Simulation summary

compound  system  method  remark  result
substrate-free TiO2 film (tetragonal rutile, P42/mnm) with (110) orientation and 6 layers of cations  2 × 1 lateral supercell, no passivation, Sr_Ti ×1 and V_O ×1 per 38 Å² cell, dopants in the outermost cation plane  PBEsol on r²SCAN+rVV10 geometries  not checked against measurements  solution energy (taking up rock-salt SrO and giving off rutile TiO2) -0.522 eV per Sr; ΔE_vac(doped) − ΔE_vac(undoped) with ΔE_vac taken as dopant-side face minus far face -1.08 eV
unsupported (111) nanosheet comprising 6 cationic layers of m-Hf0.5Zr0.5O2 (P21/c)  Hf/Zr alternating plane by plane, clean surfaces, 1 substitutional Sr at Hf sites with 1 O vacancy in a 49 Å² lateral cell, dopants in the surface cation layer  PBEsol on r²SCAN+rVV10 geometries  not checked against measurements  ΔE_sol (host + rock-salt SrO → doped host + monoclinic HfO2) -0.667 eV per Sr; ΔE_vac(doped) − ΔE_vac(undoped) with ΔE_vac taken as dopant-side face minus far face -0.43 eV